First-principles data

formula	system	functional	result
the transition state of the gas-phase protolysis Pt(acac)2 + HI → Pt(acac)I + Hacac	singlet path; Hacac: acetylacetone (enol), acac: acetylacetonate	ωB97X-D3(BJ)	breaking platinum–oxygen bond distance 2.01 angstrom; MBO of the breaking Pt–O bond 0.71; breaking hydrogen–iodine bond distance 2.29 angstrom; MBO of the breaking H–I bond 0.23; Pt-I distance (forming bond) 3.00 angstrom; Mayer bond order of the incipient Pt···I bond 0.44
gaseous PtOCl⁻	triplet, anion of: chlorooxoplatinum	ωB97X-D3(BJ)	Pt–O interatomic distance 1.775 angstrom; Pt–Cl interatomic distance 2.288 angstrom; θ(Cl–Pt–O) 180 deg